With DFT (PBEsol), we obtain for trigonal Ba3FeO9Sn2 (P-3m1) a DOS near EF (about ±0.4 eV) of 0.163 states/eV per atom, a spin polarisation in the vicinity of the Fermi level of 13.26 % and a max. atomic spin moment ms of 3.106 μ_B.
With DFT-LDA, we obtain for substitutional N on the C site (N_{C}) in hexagonal CSi3 (P-6m2) (1/8 substitution) (remark: doubtful) a DOS near EF (about ±0.4 eV) of 0.206 states/eV per atom.
Calculations on substitutional Ga on the Ge site (Ga_{Ge}) (site 1 of 3) in orthorhombic AgGe4La2Pd3 (C222) (1/12 substitution) with rev-vdW-DF2 yield a DOS near EF (about ±0.4 eV) of 0.481 states/eV per atom.
With DFT (PBEsol), we obtain for substitutional Bi on the Mo site (Bi_{Mo}) in MAX-phase CGaMo2 (1/16 substitution) a DOS near EF (about ±0.4 eV) of 0.595 states/eV per atom.
Calculations on a neutral vacant Fe site (Va_{Fe}) (site 2 of 6) in orthorhombic CoFe14Ni (Cmmm) (32 atoms/cell) with DFT (PBEsol) yield a DOS near EF (about ±0.4 eV) of 0.999 states/eV per atom, a spin polarisation in the vicinity of the Fermi level of 3.19 %, a net spin magnetic moment per cell of 67.49 μ_B and a max. atomic spin moment ms of 2.563 μ_B.
Calculations on YNiAl4 (P21/m) with v2-sregTM yield a DOS near EF (about ±0.4 eV) of 0.311 states/eV per atom.
Calculations on tetragonal Co2NiW (I4/mmm) with mBEEF yield a DOS near EF (about ±0.4 eV) of 0.978 states/eV per atom.
Calculations on substitutional Sn on the Ga site (Sn_{Ga}) in tetragonal Ga2LaY (P4/mmm) (1/16 substitution) with r2SCAN+SOC yield a DOS near EF (about ±0.4 eV) of 0.492 states/eV per atom.
With MS2, we obtain for tetragonal Al2FeMn2Ti2V (P-4m2) a DOS near EF (about ±0.4 eV) of 0.900 states/eV per atom, a spin polarisation in the vicinity of the Fermi level of -37.99 % and a max. atomic spin moment ms of 2.897 μ_B.
Calculations on substitutional P on the As site (P_{As}) (3-fold site) in monoclinic As2Ba2Pt (C2/m) (1/12 substitution) with DFT (PBEsol) yield a DOS near EF (about ±0.4 eV) of 0.434 states/eV per atom.
Calculations on tetragonal Fe2Ga2Ir2TiZr (P-4m2) with EV93 yield a DOS near EF (about ±0.4 eV) of 0.327 states/eV per atom.
Calculations on substitutional Pb on the Al site (Pb_{Al}) in B2 AlIr (dopant: Pb, 6.25%) with hybrid DFT (HSE06) yield a DOS near EF (about ±0.4 eV) of 0.365 states/eV per atom.